Calculated properties

Q: What does LAK on r2SCAN geometries give for a Ga atom (bonded to 4 O at 1.83 to 1.86 Å) (the lower in coupling of 2 such) in InGaZnO4 with an amorphous structure (no defects, quench #1) (remark: such values missed their lab check; a learned potential made the glass)?
A: The C_Q (e²qQ/h) of ⁷¹Ga is -10.2 MHz.